{"compound": "CaLi2O2", "space_group": "Pnma, #62", "method": "DD-r2SCANH", "excess of the least direct gap over the band gap by DD-r2SCANH [eV]": 0.00}
{"compound": "Li4MgO3", "space_group": "R-3m, #166", "method": "DD-r2SCANH", "excess of the least direct gap over the band gap by DD-r2SCANH [eV]": 0.00}
{"compound": "GeK2O5Ti", "space_group": "P4/nmm, #129", "method": "DD-r2SCANH with spin-orbit coupling", "excess of the least direct gap over the band gap by DD-r2SCANH [eV]": 0.13}
{"compound": "F7GaSn", "space_group": "P21, #4", "method": "DD-r2SCANH with spin-orbit coupling", "excess of the least direct gap over the band gap by DD-r2SCANH [eV]": 0.00}
{"compound": "ordered Cd0.75Zn0.25P2", "space_group": "P21, #4", "method": "DD-r2SCANH with spin-orbit coupling", "excess of the least direct gap over the band gap by DD-r2SCANH [eV]": 0.19}
{"compound": "BeTe4Zn3", "space_group": "I-42m, #121", "method": "DD-r2SCANH with spin-orbit coupling", "excess of the least direct gap over the band gap by DD-r2SCANH [eV]": 0.08}
{"compound": "AgOPTh", "space_group": "R-3m, #166", "method": "DD-r2SCANH with spin-orbit coupling", "excess of the least direct gap over the band gap by DD-r2SCANH [eV]": 0.14}
{"compound": "Ca2GeS4Sr", "space_group": "Pm, #6", "method": "DD-r2SCANH with spin-orbit coupling", "excess of the least direct gap over the band gap by DD-r2SCANH [eV]": 0.00}
{"compound": "BeTe2Zn", "space_group": "Pna21, #33", "method": "DD-r2SCANH with spin-orbit coupling", "excess of the least direct gap over the band gap by DD-r2SCANH [eV]": 0.00}
{"compound": "SrPbTe2", "space_group": "I41/amd", "method": "DD-r2SCANH with spin-orbit coupling", "excess of the least direct gap over the band gap by DD-r2SCANH [eV]": 0.03}
{"compound": "MoS2", "space_group": "P-6m2", "method": "DD-r2SCANH with spin-orbit coupling", "excess of the least direct gap over the band gap by DD-r2SCANH [eV]": 0.35}
{"compound": "Br2O2SmY", "space_group": "Pmma, #51", "method": "DD-r2SCANH", "remark": "4f levels left out", "excess of the least direct gap over the band gap by DD-r2SCANH [eV]": 0.00}
{"compound": "BeHg3Te4", "space_group": "P-43m, #215", "method": "DD-r2SCANH with spin-orbit coupling", "excess of the least direct gap over the band gap by DD-r2SCANH [eV]": 0.00}
{"compound": "AlCd2O6Ta", "space_group": "P21/c, #14", "method": "DD-r2SCANH with spin-orbit coupling", "excess of the least direct gap over the band gap by DD-r2SCANH [eV]": 0.00}
{"compound": "CsH4In", "space_group": "Pnma, #62", "method": "DD-r2SCANH with spin-orbit coupling", "excess of the least direct gap over the band gap by DD-r2SCANH [eV]": 0.05}
{"compound": "ordered Mg0.5Zn0.5BeTe2", "space_group": "Pc, #7", "method": "DD-r2SCANH with spin-orbit coupling", "excess of the least direct gap over the band gap by DD-r2SCANH [eV]": 0.01}
{"compound": "B2MgO6Sn", "space_group": "R-3, #148", "method": "DD-r2SCANH with spin-orbit coupling", "excess of the least direct gap over the band gap by DD-r2SCANH [eV]": 0.09}
{"compound": "KLiTlGaF6", "space_group": "F-43m", "method": "DD-r2SCANH with spin-orbit coupling", "excess of the least direct gap over the band gap by DD-r2SCANH [eV]": 0.08}
{"compound": "Ba2ZnGe2OS6", "space_group": "P-421m", "method": "DD-r2SCANH with spin-orbit coupling", "excess of the least direct gap over the band gap by DD-r2SCANH [eV]": 0.00}
{"compound": "Ca2Se5Y2", "space_group": "P-3m1, #164", "method": "DD-r2SCANH with spin-orbit coupling", "excess of the least direct gap over the band gap by DD-r2SCANH [eV]": 0.58}
{"compound": "AlBe2CuO4", "space_group": "P-3m1, #164", "method": "DD-r2SCANH with spin-orbit coupling", "excess of the least direct gap over the band gap by DD-r2SCANH [eV]": 0.08}
{"compound": "AsCuSr2Te", "space_group": "P63/mmc, #194", "method": "DD-r2SCANH with spin-orbit coupling", "excess of the least direct gap over the band gap by DD-r2SCANH [eV]": 0.27}
{"compound": "orthorhombic GeS", "space_group": "Pnma, #62", "method": "DD-r2SCANH with spin-orbit coupling", "excess of the least direct gap over the band gap by DD-r2SCANH [eV]": 0.00}
{"compound": "AgInLiS4Tl", "space_group": "I-4, #82", "method": "DD-r2SCANH with spin-orbit coupling", "excess of the least direct gap over the band gap by DD-r2SCANH [eV]": 0.00}